BaNbAs (P4/nmm) | r2SCAN+rVV10 | magnitude of e²qQ/h at the Nb site: 30.6 MHz | max. NQR freq. (Nb): 5.09 MHz | Vzz at the As nucleus: -1.68 ×10²¹ V/m² | (Vxx − Vyy)/Vzz at the As site: 0.00 | magnitude of e²qQ/h at the As site: 12.6 MHz | max. NQR freq. (As): 6.31 MHz